compound  space group  theory  remark  net magnetic moment [μB per atom]
rhombohedral KRhGeSeS3  R-3  DFT-r2SCAN  -  0.0
trigonal IrPtSn2  P-3m1  optB86b-vdW  -  0.0
PbY2O2  I4/mmm  DFT-r2SCAN  -  0.0
wurtzite AlAs  -  DFT-r2SCAN  -  0.0
ThNiGe  P4/nmm  DFT-r2SCAN  the magnetic order is undecided  0.1
trigonal CuZn2InO4  P-3m1  DFT-r2SCAN  -  0.0
orthorhombic Zr2GeSi3  Pmma  DFT-r2SCAN  -  0.0
trigonal BiRh2O3F3  P31m  r2SCAN+rVV10  -  0.0